Task: estimate the rev-vdW-DF2 result for a bilayer of boron phosphide on MoSSe (Se-Mo-S from the bottom) sliding from AbA Ba to AbA Cb stacking (sites lettered from the bottom, anions in capitals, strained to a common lattice) (remark: not checked against measurements).
Answer: lattice const. 3.218 Å, change in the electrostatic potential step (top vacuum minus bottom vacuum) 158.1 mV and switchable 2D polarization (half the absolute change in out-of-plane dipole moment per unit area) 0.700 pC/m

Task: estimate the LAK on r2SCAN geometries result for an O atom (bonded to 3 Ga; 3.53 Å from the defect) at interstitial H (charge -1; as H on metal; nearest metals Ga at 1.6 Å, Ga at 1.6 Å, Ga at 2.9 Å, Ga at 3.0 Å and Ga at 3.3 Å) in non-crystalline Ga-Zn oxide of metal composition Ga:Zn = 5:1 (remark: such values missed their lab check; a learned potential made the glass; usually not the lowest form at this charge).
Answer: ¹⁷O C_Q 4.65 MHz

Q: What does ωB97X-D3(BJ) give for the metathesis reaction ReCl5(g) + SiH3N(CH3)2(g) → Re(N(CH3)2)Cl4(g) + SiH3Cl(g)?
A: The length of the newly formed Re–N bond in the first product is 1.83 Å, the MBO of the newly formed Re–N bond in product 1 is 1.44, the Hirshfeld charge q(Re) in the first product is 0.49 e, the newly formed Si–Cl bond distance in product 2 is 2.05 Å, the BO_Mayer(Si–Cl) of the new bond in product 2 is 1.13 and the Hirshfeld charge of the silicon atom in the second product is 0.34 e.

Task: estimate the r2SCAN on r2SCAN+rVV10 geometries result for one HF molecule in amorphous SiOₓ with x = 1.75 (modelled as Si40O70) (remark: not checked against measurements; the glass is a bond-switching model).
Answer: energy of solution at the energetically preferred site (w.r.t. the free gas, negative means bound, median of 5 model cells) -0.42 eV

Task: estimate the HSE06 ΔSCF result for an added F atom (bonded to 2 Ga at 1.92 to 1.94 Å with an angle of 141°; 2.2 Å into the GaN from the interface at the Ga face (0001) of GaN) at an N vacancy with added F (charge 0; 2.2 Å into the GaN from the interface at the Ga face (0001) of GaN) in a stack of coherently strained Al0.25Ga0.75N on GaN(0001) (remark: atoms' shifts narrowly missed their lab check; one small model of the interface; the alloy is an ordered stand-in).
Answer: fluorine 1s core-electron binding energy (ref. GaN VBM, single-line experimental calibration) 683.39 eV

Q: What does r2SCAN+rVV10 give for wurtzite ZnO with Y on 4.17% of the cation sites and compensating vacancies on 2.08% of the cation sites (stress-free, one quasi-random Zn45Y2O48 cell) (remark: not checked against measurements)?
A: The lattice constant a is 3.242 Å and the cell length c is 5.183 Å.

Task: estimate the PBE0-D3(BJ)/SMD//B3LYP-D4 with no outer waters result for the aqueous conversion of [WO2(C2HO4)(C2O4)(H2O)]⁻ (distorted octahedral, singlet, ligand bound by 3 carboxyl O, protonated at carboxyl O) to [WO2(C2HO4)(C2O4)]⁻ (octahedral, singlet, ligand bound by 4 carboxyl O, protonated at carboxyl O) (balanced by liquid water; ligand, in any protonation state: oxalate) (remark: not checked against measurements).
Answer: standard Gibbs energy change (ΔG°, 25 °C) -12.8 kJ mol⁻¹

Task: estimate the HSE06 on r2SCAN geometries result for Pmc21 MgZnO2 doped with 2.6×10^21 cm^-3 Nb on Mg sites (12.5% substitution) (ordered alloy, periodic array of neutral dopants, at the undoped r2SCAN lattice, no spin-orbit coupling) (remark: not checked against measurements; one dopant per cell can't show mixed charge states).
Answer: free-electron density normalized to the dopant density (n/N_dop) 1

Task: estimate the HSE06 on r2SCAN+rVV10 geometries result for a single layer of Al2O3 adopting an α-In2Se3-type lattice (relaxed from a polar start, fourfold metal below and sixfold above) (remark: not checked against measurements; another form is lower than the polar one).
Answer: 2D electric polarization along the upward surface normal -37.38 pC/m and voltage of the top-side vacuum with respect to the bottom-side vacuum -4.222 V

Q: What does PBEsol ΔSCF on r2SCAN geometries give for Al on Si's site next to interstitial H in HfSiO4 [I41/amd] (charge 0, atom: O with 1 Al at 1.71 Å and 2 Hf at 2.03 to 2.19 Å, 1.7 Å from the defect) (remark: such values missed their lab check)?
A: The O 1s XPS chemical shift relative to the defect-free host is -0.80 eV.

Task: estimate the DFT-PBEsol result for interstitial Pt in MgO [Fm-3m] (in the lowest form on its migration path) (remark: not checked against measurements).
Answer: Ω_rel at q = 0 36.3 Å³

Task: estimate the DFT (LDA) result for a bilayer of GaSe-type In2SSe (S-In-In-Se from the bottom) sliding from AbbA BccB to AbbA CaaC stacking (sites lettered from the bottom, anions in capitals) (remark: not checked against measurements).
Answer: peak interlayer shear stress (out of AbbA BccB stacking) 382 MPa

Q: What does PBEsol with spin-orbit coupling give for monolayer TaOFCl (NbOI2 type, ordered Cl/F bridges, metals paired across the chlorine bridges) (relaxed from a polar start) (remark: not checked against measurements; it has no polar well)?
A: The valence band maximum relative to the vacuum above (at X) is -5.260 eV and the CB edge position (Y point) vs. top vacuum level is -4.624 eV.

Q: What does r2SCAN ΔSCF on r2SCAN+rVV10 geometries give for a C atom (in a molecule with no bond to the surface; bonded to 3 C and Ir) of intact adsorbed (1,3-cyclohexadiene)(methylcyclopentadienyl)iridium on (101) surface of α-cristobalite SiO2 with a single-silanol density of 4.9 nm⁻² (coverage 0.61 per nm²) (remark: not checked against measurements)?
A: The core-level C 1s binding-energy shift (relative to C bonded to 3 C and Ir in gaseous Ir(MeCp)(chd)) is -0.07 eV, the initial-state part of the C 1s shift (relative to C bonded to 3 C and Ir in gaseous Ir(MeCp)(chd)) is 0.50 eV and the final-state (screening) part of the C 1s shift (relative to C bonded to 3 C and Ir in gaseous Ir(MeCp)(chd)) is -0.57 eV.

Q: What does hybrid DFT (HSE06) give for a Li–Sn defect pair (Li(Ga)–Sn(Ga)) in monoclinic Ga2O3 (charge +1, spin 1, on the Ga site with 4 O at a mean 1.84 Å and the Ga site with 6 O at a mean 2.00 Å, about Cs symmetry, nucleus: Ga with 4 O at 1.82 to 1.86 Å, 3.31 Å from the atom with the most spin, mean of 2 alike) (remark: the isotropic part lacks core polarization)?
A: The ⁶⁹Ga A-tensor eigenvalue of least magnitude is -6.52 MHz, the intermediate-magnitude principal value of the ⁶⁹Ga hyperfine tensor is -7.30 MHz and the ⁶⁹Ga principal hyperfine coupling constant (largest in magnitude) is -7.37 MHz.

Q: What does HISS give for a Ge-for-La substitution (Ge(La)) in hexagonal La2O3 (net spin 0 μB at charge -1 and 1 μB at charge -2) (remark: one charge is never the lowest (negative U); one vibration describes it poorly; from an extrapolated curve; such barriers missed their lab check, and real ones can be far lower)?
A: The Marcus-theory energy barrier to electron capture, initial charge -1 is 0.33 eV.